crystal; symmetry; theory; magnetic moment [μ_B/atom]
CsO5V2; Pmmn; r²SCAN; 0.12
NiMn2P3O9F3; P-3m1; r2SCAN+rVV10; 0.00